First-principles data

## isolated slab of 4 cation layers cleaved from bulk rutile TiO2 (P42/mnm) along the (110) plane, in-plane lattice relaxed, with areas as cut, bare
HSE06 on r2SCAN+rVV10 geometries results
remark: not checked against measurements; these methods wrongly put other TiO2 phases below rutile
energy with the rutile-structured bulk (P42/mnm) taken as zero: 137.0 meV per cation